| Formula | Case | Functional | Remark | Distance from the Ni atom to its nearest neighbour, Te (charge -1) [Å] | Displacement of the Ni atom from the lattice site (charge -1) [Å] | Distance from the Ni atom to its nearest neighbour, Te (charge -2) [Å] | Displacement of the Ni atom from the lattice site (charge -2) [Å] |
|---|---|---|---|---|---|---|---|
| alpha-MoTe$_{2}$ | Ni incorporated on the Mo sublattice | r²SCAN+rVV10 | this charge state isn't settled | 2.58 | 0.05 | 2.47 | 0.76 |